| Formula | System | Functional | Remark | log10(k∞/cm³ molecule⁻¹ s⁻¹) at 100 °C | log10(k∞/cm³ molecule⁻¹ s⁻¹) at 200 °C | log10(k∞/cm³ molecule⁻¹ s⁻¹) at 300 °C | log10(k∞/cm³ molecule⁻¹ s⁻¹) at 400 °C |
|---|---|---|---|---|---|---|---|
| gas-phase abstraction by OH from Ir(N,N'-dimethylacetamidinate)(CO)2, giving Ir(CH3NC(CH2)NCH3)(CO)2 + H2O | Me-amd: N,N'-dimethylacetamidinate | transition-state theory with Eckart tunneling on PW6B95-D3(BJ)//ωB97X-D3(BJ) | not checked against measurements; overstated, as the saddle lies below the reactants | -13.2 | -13.4 | -13.6 | -13.6 |
| SiBr2(OCH3)2 + CH3OH → SiBr(OCH3)3 + HBr (gas-phase protonolysis) | - | transition-state theory with Eckart tunneling on PBE0-D3(BJ)//ωB97X-D3(BJ) | the same calculation in ωB97M-V missed its lab check on rates | -21.7 | -20.3 | -19.3 | -18.6 |
| Mo(CH2CHCH2)4 + CH3OH → Mo(CH2CHCH2)3(CH3O) + CH3CHCH2 (gas-phase protonolysis) | - | transition-state theory with Eckart tunneling on PW6B95-D3(BJ)//ωB97X-D3(BJ) | the same calculation in ωB97M-V missed its lab check on rates | -23.9 | -21.9 | -20.6 | -19.6 |
| abstraction HfI4(g) + SiCl3(g) → HfI3(g) + SiCl3I(g) | - | transition-state theory with Eckart tunneling on PW6B95-D3(BJ)//ωB97X-D3(BJ) | not checked against measurements; part of the path wasn't followed, so the barrier may be higher; strong spin-orbit coupling is left out | -17.0 | -16.0 | -15.7 | -15.5 |
| Ga(CH3)I2 + HI → GaI3 + CH4 (gas-phase protonolysis) | - | transition-state theory with Eckart tunneling on r2SCAN-D4//ωB97X-D3(BJ) | the same calculation in ωB97M-V missed its lab check on rates | -18.8 | -17.8 | -17.1 | -16.6 |
| the gas-phase insertion SiH(CH3)3 + SiCl2 → CH3SiH(CH3)SiCl2CH3 | - | transition-state theory with Eckart tunneling on CCSD(T)//ωB97X-D3(BJ) | the same calculation in ωB97M-V missed its lab check on rates; may be far slower at low pressure | -30.4 | -27.2 | -25.1 | -23.6 |
| the gas-phase ligand exchange Pt(CH2CHCH2)2 + GeH4 → PtH(CH2CHCH2) + GeH3CH2CHCH2 | - | transition-state theory with Eckart tunneling on r2SCAN-D4//ωB97X-D3(BJ) | not checked against measurements | -23.8 | -21.5 | -20.1 | -19.0 |
| gas-phase ligand exchange MoCp2Cl2 + SiH3N(CH3)2 → Mo(N(CH3)2)Cp2Cl + SiH3Cl | - | transition-state theory with Eckart tunneling on PW6B95-D3(BJ)//ωB97X-D3(BJ) | not checked against measurements; part of the path wasn't followed, so the barrier may be higher | -35.8 | -31.9 | -29.3 | -27.4 |
| gas-phase ligand exchange PtH2(CH3)Cp + SiH4 → PtH3Cp + SiH3CH3 | - | transition-state theory with Eckart tunneling on PBE0-D3(BJ)//ωB97X-D3(BJ) | not checked against measurements; part of the path wasn't followed, so the barrier may be higher; a far lower saddle may exist | -36.8 | -32.0 | -28.7 | -26.5 |
| the gas-phase protolysis W(NH2)F5 + NH3 → W(NH2)2F4 + HF | - | transition-state theory with Eckart tunneling on r2SCAN-D4//ωB97X-D3(BJ) (ωB97X-V for some structures) | the same calculation in ωB97M-V missed its lab check on rates | -22.8 | -20.9 | -19.7 | -18.8 |
| abstraction CoCl2(g) + SiCl3(g) → CoCl(g) + SiCl4(g) | - | transition-state theory with Eckart tunneling on PW6B95-D3(BJ)//ωB97X-D3(BJ) | not checked against measurements; in ωB97M-V at 300 °C it's limited by collisions, so only an upper bound; overstated, as the saddle lies below the reactants | -9.6 | -9.5 | -9.5 | -9.4 |
| gas-phase ligand exchange Cu(P(CH3)3)(acac) + Zn(C2H5)2 → Cu(P(CH3)3)(C2H5) + Zn(C2H5)(acac) | acac: acetylacetonate | transition-state theory with Eckart tunneling on r2SCAN-D4//ωB97X-D3(BJ) | not checked against measurements; a lower saddle may exist; overstated, as the saddle lies below the reactants; another path may be far faster | -14.1 | -14.7 | -15.1 | -15.4 |
| gas-phase reaction Mo(N(CH3)2)4 + Si(NH2)4 → Mo(NHSi(NH2)3)(N(CH3)2)3 + HN(CH3)2 | second reactant: a molecular model of an amino group; surface modeled: silicon nitride | transition-state theory with Eckart tunneling on r2SCAN-D4//ωB97X-D3(BJ) | not checked against measurements; another of the model's groups binds in the highest saddle, which may lie too low | -20.9 | -20.0 | -19.3 | -18.7 |
| the gas-phase abstraction Ru(PhEt)(chd) + F → Ru(cyclo[C(CHCH3)CHCHCHCHCH])(chd) + HF | PhEt: ethylbenzene, chd: 1,3-cyclohexadiene | transition-state theory with Eckart tunneling on r2SCAN-D4//ωB97X-D3(BJ) | not checked against measurements; in ωB97M-V at 300 °C it's limited by collisions, so only an upper bound; overstated, as the saddle lies below the reactants | -9.3 | -9.2 | -9.2 | -9.2 |
| the gas-phase protolysis MnCp2 + HI → MnCpI + CpH | - | transition-state theory with Eckart tunneling on PW6B95-D3(BJ)//ωB97X-D3(BJ) | the same calculation in ωB97M-V missed its lab check on rates; a ground state's spin is unsure | -15.2 | -14.8 | -14.4 | -14.1 |
| gas-phase protolysis Ru(Me-amd)2(CO)2 + CH3CH(CH3)OH → Ru(CH3CH(CH3)O)(Me-amd)(CO)2 + HMe-amd | HMe-amd: N,N'-dimethylacetamidine, Me-amd: N,N'-dimethylacetamidinate | transition-state theory with Eckart tunneling on ωB97M-V//ωB97X-D3(BJ) | this method missed its lab check on rates | -24.7 | -21.2 | -19.6 | -19.0 |
| gas-phase reaction of CpRu(CO)2Et with TiCl4 to give CpRu(CO)2Cl and Ti(C2H5)Cl3 | - | transition-state theory with Eckart tunneling on r2SCAN-D4//ωB97X-D3(BJ) | not checked against measurements | -35.4 | -31.1 | -28.3 | -26.4 |
| gas-phase ligand-exchange reaction SiBr4 + TiCl4 → SiBr3Cl + TiBrCl3 | - | transition-state theory with Eckart tunneling on PBE0-D3(BJ)//ωB97X-D3(BJ) | not checked against measurements | -30.4 | -27.1 | -24.9 | -23.4 |
| vapor-phase GeH2 insertion into a bond of SiH(CH3)3 producing CH3Si(CH3)2GeH3 | - | transition-state theory with Eckart tunneling on ωB97M-V//ωB97X-D3(BJ) | this method missed its lab check on rates; a lower saddle may exist; overstated, as the saddle lies below the reactants; may be far slower at low pressure | -10.3 | -10.9 | -11.3 | -11.5 |
| the gas-phase ligand exchange PtH(CH3)(cod) + AlH3 → PtH2(cod) + AlH2(CH3) | cod: 1,5-cyclooctadiene | transition-state theory with Eckart tunneling on ωB97M-V//ωB97X-D3(BJ) | not checked against measurements; in ωB97M-V at 300 °C it's limited by collisions, so only an upper bound; one step's saddle wasn't found in DFT; overstated, as the saddle lies below the reactants | -9.4 | -9.3 | -9.4 | -9.8 |
| TaF5 + PH3 → Ta(PH2)F4 + HF (gas-phase protonolysis) | - | transition-state theory with Eckart tunneling on CCSD(T)//ωB97X-D3(BJ) | the same calculation in ωB97M-V missed its lab check on rates; its basis overbinds saddles with such heavy atoms, so the barrier is probably too low | -30.8 | -27.0 | -24.6 | -22.8 |
| gas-phase ligand-exchange reaction MoO2Cl2 + SiF4 → MoO2ClF + SiClF3 | - | transition-state theory with Eckart tunneling on CCSD(T)//ωB97X-D3(BJ) | not checked against measurements; its basis overbinds saddles with such heavy atoms, so the barrier is probably too low | -30.4 | -27.0 | -24.9 | -23.3 |
| gas-phase abstraction Cu(hfac)(vtms) + H → Cu(Si(CH2)(CH3)2(CHCH2))(hfac) + H2 | hfac: hexafluoroacetylacetonate, vtms: vinyltrimethylsilane, SiC5H12 | transition-state theory with Eckart tunneling on ωB97M-V//ωB97X-D3(BJ) | not checked against measurements | -15.8 | -14.7 | -14.0 | -13.5 |
| gas-phase protonolysis WOF4 + (CH3)3CNH2 → WO((CH3)3CNH)F3 + HF | - | transition-state theory with Eckart tunneling on ωB97M-V//ωB97X-D3(BJ) | this method missed its lab check on rates | -17.9 | -17.1 | -16.6 | -16.2 |